DFT results

aqueous cleavage of the Si-O bond of Si(OH)3-OC(O)CH3 (a cluster model of deposited SiO2) by water, pure water, 3 explicit water molecules added, via the associative pathway; PBE0-D3(BJ)/SMD//B3LYP-D4 (remark: this method missed its lab check; no saddle was found, so a constrained structure stands in for it); relative Gibbs energy of TS2 (Si-O cleavage and H transfer, 25 °C, separated reactants = 0): 36.7 kJ/mol
aqueous cleavage of the Si-O bond of Si(SiH3)3-OH (a cluster model of silicon) by acid hydrolysis with H3O⁺, with 3 extra explicit water molecules and 1 M etchant, via an associative route; ωB97M-V/SMD//B3LYP-D4 (remark: this method missed its lab check; no saddle was found, so a constrained structure stands in for it; probably too high, as the hydronium must stay beside the bond); relative free energy of TS2 at 25 °C (Si-O cleavage, separated reactants taken as zero): 70.3 kJ/mol
the aqueous cleavage of the Mo-O bond of MoO2(OH)-OMoO2OH (a cluster model of MoO3) by F⁻, 6 further explicit waters, etchant at 1 mol/L, a path on which the metal first binds the new group; r2SCAN-D4/SMD//B3LYP-D4 (remark: this method missed its lab check; no saddle was found, so a constrained structure stands in for it; includes the metal's uptake of water; the metal may hold too few waters; forms with a further bridge, which can be much lower, were left out); relative free energy of TS2 at 25 °C (Mo-O cleavage, separated reactants taken as zero): -44.2 kJ/mol
the aqueous cleavage of the W-O bond of WO2(OH)-OWO2OH (a cluster model of WO3) by HF with H3O⁺, 3 further explicit waters, etchant at 1 mol/L, its parts already together, a path on which the metal first binds the new group; LC-ωPBE-D3(BJ)/SMD//B3LYP-D4 (remark: this method missed its lab check; no saddle was found, so a constrained structure stands in for it; includes the metal's uptake of water; the metal may hold too few waters; forms with a further bridge, which can be much lower, were left out); relative free energy of TS2 at 25 °C (W-O cleavage, separated reactants taken as zero): -13.2 kJ/mol